Calculations on tetragonal Ru2Si3 with DFT-r2SCAN yield a formation energy of -0.60 eV/atom.
With DFT-r2SCAN, we obtain for the (110) surface of Cu2Sc2O5 (Pna21) an ionization energy of 4.49 eV.
With DFT-r2SCAN, we obtain for HfH2S (No. 59) a computed band gap of 0.00 eV.
With DFT-HSE06, we obtain for mercury molybdenum oxide (HgMoO4) (No. 15) a computed least direct gap of 3.80 eV and a computed band gap with spin-orbit coupling of 3.48 eV.